ordered Ga1.5Al0.5O3 [#146], -0.8% equibiaxial strain in (0001) by GGA-PBEsol -> hole mass (harmonic mean over directions) 1.391 m_e, energy relative to the unstrained cell 1.896 meV/atom, mean in-plane stress, positive in tension -4.016 GPa
Al5P4As [R3m] by DFT-LDA -> hole mass (harmonic mean over directions) 0.355 m_e
KYSn2O6 [#38], pressurized to 7.5 GPa by GGA-PBEsol -> hole mass (harmonic mean over directions) 1.520 m_e
Cs3Bi7Se12 [Cm] by GGA-PBEsol -> hole mass (harmonic mean over directions) 0.320 m_e